Calculated properties

WC run on Ga2SeSTe (Cc, No. 9) (remark: doubtful: it includes the strain energy of another functional's geometry) finished: excess enthalpy over a mechanical mixture of I41md Ga2Se2Te and I41md Ga2S2Te = -0.382 meV atom⁻¹